Calculated properties

HSE06 hybrid DFT predicts that Zr2VGa3 [R-3m, no. 166] has an elastic constant C13 of 66.35 GPa, an elastic constant C33 of 253.2 GPa, an elastic constant C44 of 100.7 GPa, a largest spin moment on one atom of 1.961 μB, a Poisson's ratio (Hill average) of 0.196 and a longitudinal speed of sound in a polycrystal of 5.857 km/s. DFT (PBEsol) gives Cs2Li2SSe [P4mm] an elastic constant C13 of 14.95 GPa, an elastic constant C33 of 27.88 GPa, an elastic constant C44 of 12.96 GPa, a Poisson's ratio (Hill average) of 0.230, a longitudinal speed of sound in a polycrystal of 3.143 km/s and a transverse speed of sound in a polycrystal of 1.860 km/s. DFT (PBEsol) gives BaAu2O2 [I4_1/amd, no. 141] an elastic constant C13 of 69.92 GPa, an elastic constant C33 of 172.2 GPa, an elastic constant C44 of 1.72 GPa and a Poisson's ratio (Hill average) of 0.435. DFT (PBEsol) predicts that RbY2TlS4 [P-6m2, no. 187] has an elastic constant C13 of 29.22 GPa, an elastic constant C33 of 87.80 GPa, an elastic constant C44 of 26.54 GPa, a Poisson's ratio (Hill average) of 0.261, a longitudinal speed of sound in a polycrystal of 4.216 km/s and a transverse speed of sound in a polycrystal of 2.398 km/s. DFT (PBEsol) predicts that ScAuAg2 [P4mm, no. 99] has an elastic constant C13 of 97.88 GPa, an elastic constant C33 of 147.4 GPa, an elastic constant C44 of 55.02 GPa, a Drude plasma energy (mean over directions) of 5.022 eV, a Drude plasma energy (in the basal plane) of 4.595 eV and a Drude plasma energy (along c) of 5.784 eV. DFT (PBEsol) predicts that Sc2SbSe [P4/mmm, no. 123] has an elastic constant C13 of 22.04 GPa, an elastic constant C33 of 196.2 GPa, an elastic constant C44 of 30.27 GPa, a Drude plasma energy (mean over directions) of 4.218 eV, a Drude plasma energy (in the basal plane) of 4.128 eV and a Drude plasma energy (along c) of 4.394 eV. DFT-LDA predicts that PdBaAs [P-6m2] has an elastic constant C13 of 41.84 GPa, an elastic constant C33 of 97.01 GPa, an elastic constant C44 of 27.54 GPa, a Poisson's ratio (Hill average) of 0.330, a longitudinal speed of sound in a polycrystal of 3.955 km/s and a transverse speed of sound in a polycrystal of 1.994 km/s. BEEF-vdW gives HfZrCo2As2 [P-4m2] an elastic constant C13 of 93.67 GPa, an elastic constant C33 of 263.3 GPa, an elastic constant C44 of 77.95 GPa, a Poisson's ratio (Hill average) of 0.272, a longitudinal speed of sound in a polycrystal of 5.354 km/s and a transverse speed of sound in a polycrystal of 2.996 km/s. DFT (PBEsol) predicts that AgCuFe2O4 [P-6m2, no. 187] has an elastic constant C13 of 123.7 GPa, an elastic constant C44 of 28.28 GPa, a largest spin moment on one atom of 0.980 μB and a Poisson's ratio (Hill average) of 0.434. DFT (PBEsol) gives In2Al5Sb7 [R3m] an elastic constant C13 of 27.74 GPa, an elastic constant C33 of 96.22 GPa, an elastic constant C44 of 23.21 GPa, a Poisson's ratio (Hill average) of 0.277, a Vickers hardness (empirical estimate) of 3.974 GPa and a longitudinal speed of sound in a polycrystal of 4.258 km/s. DFT (PBEsol) predicts that RbIrSe2 [P-3m1, no. 164] has an elastic constant C13 of 34.65 GPa, an elastic constant C33 of 90.58 GPa, an elastic constant C44 of 27.97 GPa, a Poisson's ratio (Hill average) of 0.272, a longitudinal speed of sound in a polycrystal of 3.794 km/s and a transverse speed of sound in a polycrystal of 2.123 km/s. DFT (PBEsol) gives K2AlH5 [P4/mmm] an elastic constant C13 of 11.33 GPa, an elastic constant C33 of 68.08 GPa, an elastic constant C44 of 17.26 GPa, a Poisson's ratio (Hill average) of 0.205, a longitudinal speed of sound in a polycrystal of 5.314 km/s and a transverse speed of sound in a polycrystal of 3.237 km/s. DFT (PBEsol) gives InLaTe2 [R3m] an elastic constant C13 of 25.29 GPa, an elastic constant C33 of 46.95 GPa, an elastic constant C44 of 17.84 GPa, a Poisson's ratio (Hill average) of 0.313, a longitudinal speed of sound in a polycrystal of 2.840 km/s and a transverse speed of sound in a polycrystal of 1.483 km/s. DFT (PBEsol) predicts that ThCdNAs [R-3m, no. 166] has an elastic constant C13 of 59.24 GPa, an elastic constant C33 of 154.4 GPa, an elastic constant C44 of 53.02 GPa, a Poisson's ratio (Hill average) of 0.281, a longitudinal speed of sound in a polycrystal of 4.304 km/s and a transverse speed of sound in a polycrystal of 2.375 km/s. DFT (PBEsol) predicts that PbHgSSe [P3m1, no. 156] has an elastic constant C13 of 37.52 GPa, an elastic constant C33 of 75.71 GPa, an elastic constant C44 of 11.94 GPa, a Poisson's ratio (Hill average) of 0.363, a longitudinal speed of sound in a polycrystal of 2.975 km/s and a transverse speed of sound in a polycrystal of 1.379 km/s. SG4 predicts that Ru2GaAl [P4/mmm] has an elastic constant C13 of 170.8 GPa, an elastic constant C33 of 337.0 GPa, an elastic constant C44 of 137.6 GPa, a Poisson's ratio (Hill average) of 0.286, a longitudinal speed of sound in a polycrystal of 6.352 km/s and a transverse speed of sound in a polycrystal of 3.475 km/s.